Computed values

With HSE06, we obtain for ordered ZnSe0.75Te0.25 (space group Cm, no. 8) a calculated E_gap of 1.89 eV.